Compound; System; Functional; Remark; Result
Si(100)-(2×1), with one Cl on each dimer atom; recoil ejection of SiCl from the surface, kick 50° from the outward normal at a random open azimuth to the group SiCl as a whole, which has 3 Si-Si bonds to the surface and whose Si lies 1.94 Å below the highest atom, 1.18 nm² cell at 0 K, one trajectory after a recoil of 8.587 eV, the departing fragment being the kicked atoms with any ligands that hung on them, less any that have broken away; r2SCAN molecular dynamics; may be off, as the trajectory didn't conserve energy well; "F_max, restoring force on the departing fragment 3.50 eV/Å; Δz of the departing fragment at the maximum restoring force 0.74 Å"
A-La2O3; Si–H complex (Si(La)–H(i)), charge +1, spin 1/2, about C1 symmetry, nucleus: La with 7 O at 2.32 to 2.86 Å, 3.79 Å from the atom with the most spin; hybrid DFT (HSE06); "hardly checked against measurements for such a metal; this charge is never the stable one; probably depends on the cell's size; the orbital term is left out, and may be large; the isotropic part lacks core polarization"; "¹³⁹La A-tensor principal component (smallest in magnitude) 76.7 MHz; middle eigenvalue of the ¹³⁹La hyperfine interaction tensor (ordered by absolute value) 83.4 MHz; ¹³⁹La A-tensor principal component (largest in magnitude) 93.8 MHz"